Computed values

F-doped 2H-WSe<sub>2</sub> (P63/mmc) with 1% of Se sites substituted (3.2×10²⁰ cm⁻³), bulk van der Waals crystal, ordered neutral dopants, lattice fixed at undoped-host r2SCAN+rVV10 values, m (Cs) site, without spin-orbit coupling by r2SCAN on r2SCAN+rVV10 geometries (remark: not checked against measurements; another form is close in energy, and other methods may prefer it) → fraction of the conduction band edge state on fluorine 0.7 %, difference in conduction band edge energy between spin channels (minority minus majority) -0.008 eV